DFT results

Compound  Symmetry  Case  Method  Result
BaCu2Al  R-3m  +1.5% uniaxial strain along [0001]  HSE06 hybrid DFT  DOS near EF (about ±0.2 eV) 0.444 states/eV per atom; average Fermi velocity 6.652 10⁵ m/s; strain energy Es 1.298 meV atom⁻¹; tension-positive uniaxial stress 1.252 GPa
intermetallic PdCu2Ga  P4/mmm  -  MACE-MPA-0 (machine-learned potential)  enthalpy of formation -0.30 eV/atom
ordered Ta0.5Nb0.5OBr2I  Cm  -  r2SCAN+D3(BJ)  theoretical density 5.209 g/cc; ⟨dNN⟩ 2.328 Å; a-axis length 14.04 Å; lattice constant b 3.834 Å; unit-cell edge length c 12.09 Å; lattice parameter β (conventional cell) 120.5 degrees
ordered Al0.5Ga0.5  R-3m  -  DFT-LDA  DOS near EF (about ±0.2 eV) 0.382 states/eV per atom; average Fermi velocity 14.48 10⁵ m/s